{"formula": "monoclinic Ta-W-Mo compound Ta2W4Mo(010) surface", "sg": "No. 8", "case": "4.5 Å film", "xc": "vdW-DF-C09", "remark": "doubtful: it includes the strain energy of another functional's geometry", "surface formation energy [J/m²]": 3.6}
{"formula": "cubic Pd-Au-In compound PdAuIn2(110) surface", "sg": "No. 225", "case": "9.4 Å film", "xc": "rev-vdW-DF2", "remark": "doubtful: it includes the strain energy of another functional's geometry", "surface formation energy [J/m²]": 0.7}
{"formula": "orthorhombic Sr-Pd-Bi compound SrPd5Bi2(001) surface", "sg": "No. 71", "case": "17.2 Å film", "xc": "r2SCAN+SOC", "remark": "doubtful: it includes the strain energy of another functional's geometry", "surface formation energy [J/m²]": 0.9}
{"formula": "Sr2Fe2OSe2F2", "sg": "I4/mmm", "case": "(100) surface, 4.0 Å film", "xc": "HSEsol", "remark": "doubtful: it includes the strain energy of another functional's geometry", "surface formation energy [J/m²]": 0.7}